DFT results

Hf5CrCo4 (P4/mmm, no. 123) was studied in PET-OMat-S (machine-learned potential), where its formation enthalpy equals -0.3 eV/atom.

Within DFT-r2SCAN, SrFe2Ga5 (Immm) (remark: doubtful; without LO-TO splitting) is found to have a top zone-centre optical mode of 311 cm⁻¹.